First-principles data

[r²SCAN on r²SCAN+rVV10 geometries] amorphous As₂Se₃ network, reaction As-Se + H2O → As-OH + H-Se of one molecule with one As-Se bond, at one 2.52 Å bond picked for a low transition state, with the attacked As bonded to 3 Se, and the leaving Se to 2 As at an angle of 87° to the bond (remark: the same calculation in r2SCAN+rVV10 missed its lab check on reaction energies; a learned potential made the glass; includes a lasting rearrangement of the glass): ΔE_rxn (vs. free molecule + empty glass, negative = favourable) = 0.41 eV
[GGA-PBEsol] 4-atom Rh nanocluster on the clean (101̄0) face of wurtzite-type ZnO, lowest form found, unreacted with the surface (remark: the same calculation in r2SCAN+rVV10 missed its lab check; rests on an intact structure that is metastable against reacting with the surface; its magnetic state differs between methods): reaction energy for dissociation into adsorbed fragments of 2 and 2 atoms = 2.67 eV